Calculations on a (100) film of CaZn2AlSi (about 12 Å thick ({100} on the underlying tetragonal axes)) with vdW-DF-cx yield a work function Φ of 3.7 eV.

With MS-PBEl, we obtain for GaIr2LaGe (space group P4/nmm, #129) a density of states within about 0.2 eV of the Fermi energy of 0.604 states/eV per atom.

With HSE, we obtain for a RhBa2(101) slab (space group P42/mnm, #136) (t_film = 7.7 Å) a calculated band-gap energy of 0.0 eV.

Calculations on a Mg3Ba(110) slab (space group Fm-3m, #225) (t_film = 22.0 Å) with GGA-PBEsol yield a surface formation energy of 0.6 J/m2.